Calculated properties

Li₂TaNbO₆ (space group R3̄, #148), +4.5% uniaxial strain along [0001] | MACE-MPA-0+D3(BJ) (machine-learned potential) | V/N 11.0 Å³/atom